DFT results

Q: What does DFT-PBEsol give for an iodine substitutional on selenium (I_Se) in cubic PdSe2 (substitution level 1/16)?
A: The density of states within about 0.4 eV of the Fermi level is 0.546 states/eV per atom.

Task: estimate the DFT-r2SCAN result for a sheet of SnTiZrSe6.
Answer: density of states within about 0.4 eV of the Fermi level 0.104 states/eV per atom

Q: What does BLYP give for tetragonal NiNb4Si (#124)?
A: The density of states within about 0.4 eV of the Fermi level is 0.964 states/eV per atom.

Q: What does DFT-PBEsol give for an antimony substitutional on copper (Sb_Cu) in trigonal ZnCuS2 (#156) (1-in-9 doping, with +2% equibiaxial strain parallel to (0001))?
A: The density of states within about 0.4 eV of the Fermi level is 0.379 states/eV per atom.

Task: estimate the DFT-PBEsol result for a zinc substitutional on nickel (Zn_Ni) in trigonal NiCo2Si6 (#164) (substitution level 1/4) (remark: doubtful).
Answer: density of states within about 0.4 eV of the Fermi level 0.214 states/eV per atom

Q: What does DFT-r2SCAN give for cubic InMn3C (#221)?
A: The density of states within about 0.4 eV of the Fermi level is 0.472 states/eV per atom, the spin polarisation near the Fermi level is -42.10 % and the largest spin moment on one atom is 3.427 μB.

Q: What does DFT-PBE give for an aluminum substitutional on silicon (Al_Si) (site 2 of 5) in rhombohedral Si5CGe4 (#160) (substitution level 1/15)?
A: The density of states within about 0.4 eV of the Fermi level is 0.123 states/eV per atom.

Task: estimate the DFT-PBEsol result for a phosphorus substitutional on oxygen (P_O) (next to 2 Ru and 1 W) in orthorhombic RuWO4 (#65) (12.5% P-doped).
Answer: density of states within about 0.4 eV of the Fermi level 0.359 states/eV per atom

Task: estimate the DFT-PBEsol result for orthorhombic Ni3CoFe2B6 (#38).
Answer: density of states within about 0.4 eV of the Fermi level 0.483 states/eV per atom, spin polarisation near the Fermi level -10.38 % and largest spin moment on one atom 1.008 μB

Q: What does DFT-PBE give for an oxygen substitutional on nitrogen (O_N) in hexagonal AlW2N (#194) (substitution level 1/8)?
A: The density of states within about 0.4 eV of the Fermi level is 0.581 states/eV per atom.

Task: estimate the DFT-PBEsol result for an arsenic substitutional on germanium (As_Ge) in half-Heusler AlLiGe (substitution level 1/16).
Answer: density of states within about 0.4 eV of the Fermi level 0.094 states/eV per atom

Q: What does DFT (LDA) give for a selenium substitutional on carbon (Se_C) in rhombohedral TaTiCN (#160) (substitution level 1/7)?
A: The density of states within about 0.4 eV of the Fermi level is 0.396 states/eV per atom.